Calculations on alpha-K2Hg3Sn2S8 with r2SCAN+rVV10 yield an incompressibility of 21 GPa.
Calculations on SrCu2Ga5 (space group Immm) with r2SCAN meta-GGA yield an incompressibility of 73 GPa.